Computed values

| Compound | Symmetry | Case | Functional | V/N [Å³ per atom] |
|---|---|---|---|---|
| rhombohedral BaAl$_{2}$RuO$_{6}$ | R32 | - | MACE-MPA-0 (machine-learned potential) | 12 |
| Sn2Si3Ge5 | I-4m2 | - | PBEsol | 24 |
| tetragonal SrPdO$_{2}$ | P4/mmm | - | MACE-MPA-0 (machine-learned potential) | 15 |
| orthorhombic NaAgH$_{2}$O$_{2}$ | Pma2 | +1.2% biaxial strain in the (010) plane | PBEsol | 10 |